r2SCAN run on amorphous InGaZnO_x (In/Ga/Zn molar ratio 4/1/1), In atom (bonded to 6 O; 3.92 Å from the defect) at interstitial H (charge +1; as a hydroxyl; nearest metals Zn at 2.2 Å, Zn at 2.3 Å, In at 2.7 Å, In at 2.7 Å and In at 2.8 Å) (remark: not checked against measurements; a learned potential made the glass; includes a lasting rearrangement of the glass; without the cell's charged background, about 0.2 eV higher per unit of positive charge; with the core hole its sign may differ) finished: initial-state contribution to the In 1s binding energy shift from the average over In atoms in the defect-free film = 0.11 eV, ΔEB(In 1s, initial state) with respect to the same site in the defect-free cell = -0.17 eV